First-principles data

NbNi<sub>15</sub>Ge<sub>4</sub> (P4/mmm, #123) by r²SCAN -> (ρλ)_max (worst transport axis) 109 ×10⁻¹⁶ Ω m²
Zr<sub>4</sub>MnRu<sub>3</sub> (P4/mmm, #123) by r²SCAN -> ε<sub>2</sub>^inter(3 eV) 17, ε<sub>2</sub>^inter(5 eV) 13